DFT results

Q: What does PET-OMAD-S (machine-learned potential) give for SnTi2PbO6 (P4mm) (biaxial ε∥ = +1.5%, (110) plane)?
A: The volume is 13.0 Å³ per atom.

Task: estimate the DFT (PBEsol) result for SmPrO3 (P3m1).
Answer: density 7.904 g/cm3 and average nearest-neighbor distance 2.325 Å

Task: estimate the DFT (PBEsol) result for NiFe3 (P4/mmm).
Answer: density 8.491 g/cm3, average nearest-neighbor distance 2.433 Å, length of lattice vector a 3.900 Å, lattice constant c 2.908 Å and mean bond length between the Ni site and its 8 nearest neighbours 2.433 Å

Q: What does DFT (PBEsol) give for a sheet of HfZrS2Se2?
A: The electron affinity is 5.26 eV.

Q: What does HSEsol give for Ge2Si (P-3m1)?
A: The theoretical energy band gap is 1.03 eV.

Task: estimate the DFT (PBEsol) result for Ce2YO3 (P-3m1).
Answer: G_VRH 92.93 GPa, E_VRH 234.3 GPa, c11 277.3 GPa, c12 84.43 GPa, c13 124.9 GPa and c33 244.8 GPa

Q: What does DFT (PBE) give for BiBa2SbS6 (C2/m) (+3% strain applied along the [100] axis) (remark: doubtful)?
A: The N(E) within ~0.2 eV of EF is 0.157 states/eV per atom.

Q: What does PET-MAD-S 1.6+D3(BJ) (machine-learned potential) give for BiSb3Se2Te4 (Cm) (+0.75% uniaxial strain along [010])?
A: The strain-induced change in total energy is 0.262 meV/atom and the axial stress under uniaxial loading (tensile positive) is 0.346 GPa.